the study of a defect (r²SCAN, against HSE06's band edges, with one trapped carrier's self-interaction removed) gives the sodium interstitial in Ba4O10Ti3 (space group Fmm2, #42) an E_form (mid-gap Fermi level, growth conditions favoring the defect) of 1.00 eV and an interstitial E_f at E_F = E_g/2 (elemental chemical potential) of 1.00 eV.
the study of a defect (r²SCAN, against HSE06's band edges) gives interstitial Cd in Cd2OTe (space group I-42d) an E_form (mid-gap Fermi level, growth conditions favoring the defect) of -0.04 eV and an interstitial E_f at E_F = E_g/2 (elemental chemical potential) of -0.04 eV.
the study of a defect (r²SCAN, against HSE06's band edges) predicts that niobium on the copper site in Cu2GeHgS3Se (space group Cm, #8) has an E_form (mid-gap Fermi level, growth conditions favoring the defect) of 2.52 eV.
the study of a defect (r²SCAN+rVV10, against HSE06's band edges) predicts that interstitial F in AsS (space group Pbcn) has an E_form (mid-gap Fermi level, growth conditions favoring the defect) of 1.32 eV and an interstitial E_f at E_F = E_g/2 (elemental chemical potential) of -1.74 eV.
the study of a defect (r²SCAN, against HSE06's band edges) predicts that zinc on the boron site in AgBS2 (space group I-42d, #122) has an E_form (mid-gap Fermi level, growth conditions favoring the defect) of -0.11 eV.
the study of a defect (r²SCAN+rVV10, against HSE06's band edges, with one trapped carrier's self-interaction removed) predicts that indium on the magnesium site in ordered Mg0.8Cd0.2Te (space group P3m1, #156) has an E_form (mid-gap Fermi level, growth conditions favoring the defect) of 0.32 eV.
the study of a defect (r²SCAN+rVV10, against HSE06's band edges) predicts that the aluminum interstitial in As2STe2 (space group R-3m, #166) has an E_form (mid-gap Fermi level, growth conditions favoring the defect) of 1.77 eV and an interstitial E_f at E_F = E_g/2 (elemental chemical potential) of -0.92 eV.
the study of a defect (r²SCAN, against HSE06's band edges) gives the aluminum interstitial in ordered Hf0.75Zr0.25O2 (space group P-1, #2) an E_form (mid-gap Fermi level, growth conditions favoring the defect) of -0.19 eV and an interstitial E_f at E_F = E_g/2 (elemental chemical potential) of -0.67 eV.